DFT results

HSE06 hybrid DFT predicts that the (10-10) surface of Mn2Fe3Al4 intermetallic (#164) (t_film = 3.5 Å) has a D(E) averaged from about 0.2 eV below to about 0.2 eV above EF of 0.298 states/eV per atom, a spin polarization P close to the Fermi level of 13.87 % and a max. atomic spin moment ms of 4.010 μ_B. r2SCAN meta-GGA predicts that the (110) surface of RhCoZnAl intermetallic (#216) (t_film = 6.2 Å) (remark: doubtful) has a D(E) averaged from about 0.2 eV below to about 0.2 eV above EF of 0.447 states/eV per atom and a spin polarization P close to the Fermi level of -14.56 %. r2SCAN meta-GGA predicts that the (100) surface of BaIrAs2 (Cmcm) (11.5 Å film) has a D(E) averaged from about 0.2 eV below to about 0.2 eV above EF of 0.423 states/eV per atom. DFT (PBEsol) gives the (100) surface of ZrSi2 (zirconium silicide) (#63) (t_film = 9.2 Å) a D(E) averaged from about 0.2 eV below to about 0.2 eV above EF of 0.546 states/eV per atom. mBEEF gives the (001) surface of RuRh4 (I4/m) (3.8 Å film) a D(E) averaged from about 0.2 eV below to about 0.2 eV above EF of 1.986 states/eV per atom. DFT (PBEsol) gives the (001) surface of La2Au intermetallic (#62) (t_film = 14.1 Å) a D(E) averaged from about 0.2 eV below to about 0.2 eV above EF of 1.124 states/eV per atom. HSE06 hybrid DFT gives the (100) surface of Pt5In (C2/m) (9.2 Å film) a D(E) averaged from about 0.2 eV below to about 0.2 eV above EF of 0.706 states/eV per atom. WC gives the (010) surface of TiW2AgAl5 intermetallic (#42) (t_film = 6.7 Å) a D(E) averaged from about 0.2 eV below to about 0.2 eV above EF of 0.834 states/eV per atom. r2SCAN meta-GGA predicts that the (100) surface of Ti8Ta intermetallic (#139) (t_film = 8.7 Å) has a D(E) averaged from about 0.2 eV below to about 0.2 eV above EF of 1.373 states/eV per atom. r2SCAN+SOC gives the (110) surface of Pd5Ag intermetallic (#123) (t_film = 11.7 Å) (remark: doubtful) a D(E) averaged from about 0.2 eV below to about 0.2 eV above EF of 1.504 states/eV per atom. SG4 gives a (010)-oriented ordered Zr0.4Ti0.6N surface (#71) (t_film = 8.8 Å) a D(E) averaged from about 0.2 eV below to about 0.2 eV above EF of 0.506 states/eV per atom. HSE06 hybrid DFT gives the (100) surface of BaMgAg intermetallic (#139) (t_film = 9.4 Å) (remark: doubtful) a D(E) averaged from about 0.2 eV below to about 0.2 eV above EF of 0.547 states/eV per atom. HSE06 hybrid DFT predicts that the (010) surface of Rh2CoCu2Al5 (Amm2) (6.3 Å film) has a D(E) averaged from about 0.2 eV below to about 0.2 eV above EF of 0.280 states/eV per atom, a spin polarization P close to the Fermi level of -7.95 % and a max. atomic spin moment ms of 1.557 μ_B. HSE06 hybrid DFT predicts that the (11-20) surface of ZrNiGe (zirconium nickel germanide) (#186) (t_film = 8.1 Å) has a D(E) averaged from about 0.2 eV below to about 0.2 eV above EF of 0.272 states/eV per atom. r2SCAN meta-GGA gives the (010) surface of Y4RhNi (C2/c) (13.1 Å film) a D(E) averaged from about 0.2 eV below to about 0.2 eV above EF of 1.028 states/eV per atom. r2SCAN meta-GGA predicts that the (001) surface of Ba2Mg2Ga intermetallic (#15) (t_film = 11.2 Å) has a D(E) averaged from about 0.2 eV below to about 0.2 eV above EF of 0.737 states/eV per atom. DFT-LDA predicts that ordered Ba0.5Sr0.5F (#166) has a D(E) averaged from about 0.2 eV below to about 0.2 eV above EF of 0.316 states/eV per atom and an average electron speed at the Fermi level of 2.696 10⁵ m/s. r2SCAN meta-GGA gives a (001)-oriented pyrite LiO2 surface (t_film = 4.8 Å) a D(E) averaged from about 0.2 eV below to about 0.2 eV above EF of 0.878 states/eV per atom. DFT (PBEsol) gives the (110) surface of FeCo2Pt intermetallic (#99) (t_film = 3.7 Å) a D(E) averaged from about 0.2 eV below to about 0.2 eV above EF of 1.129 states/eV per atom, a spin polarization P close to the Fermi level of -62.13 % and a max. atomic spin moment ms of 2.952 μ_B. DFT (PBEsol) predicts that GaAl5 intermetallic (#187) (remark: doubtful) has a D(E) averaged from about 0.2 eV below to about 0.2 eV above EF of 0.375 states/eV per atom. HSE06 hybrid DFT gives V2Ru (P-3m1) a D(E) averaged from about 0.2 eV below to about 0.2 eV above EF of 0.529 states/eV per atom and an average electron speed at the Fermi level of 5.412 10⁵ m/s. r2SCAN meta-GGA predicts that the (10-10) surface of Sc6RuGa2 intermetallic (#189) (t_film = 6.6 Å) has a D(E) averaged from about 0.2 eV below to about 0.2 eV above EF of 1.274 states/eV per atom. DFT (PBEsol) predicts that a (110) film of HfFeRhAl (about 9 Å thick) has a D(E) averaged from about 0.2 eV below to about 0.2 eV above EF of 0.682 states/eV per atom, a spin polarization P close to the Fermi level of -42.90 % and a max. atomic spin moment ms of 1.547 μ_B. r2SCAN+rVV10 gives the (100) surface of Y3Sn7 (Cmmm) (4.4 Å film) (remark: doubtful) a D(E) averaged from about 0.2 eV below to about 0.2 eV above EF of 0.342 states/eV per atom.